With r2SCAN+D3(BJ), we obtain for ordered ZrS$_{0.5}$Se$_{1.25}$Te$_{0.25}$ in P3m1, #156 (-1.5% isotropic strain within the (0001) plane) a length of lattice vector a of 3.720 Å, a unit-cell edge length c of 24.88 Å, a ρ of 5.300 g/cm³, a ⟨d$_{NN}$⟩ of 2.653 Å, a shortest center-to-vertex distance in the Se coordination polyhedron of 2.648 Å and a longest Se–neighbour distance in the first coordination sphere of 2.692 Å.